Crystal	Space group	Method	Remark	Cs2SnI6–Rb2SnI6 mixing energy (Fm-3m endmembers as reference) [meV atom⁻¹]
cesium rubidium tin iodide CsRbSnI6	F-43m	BLYP	doubtful: the cell and its end members may not have kept one structure	0.654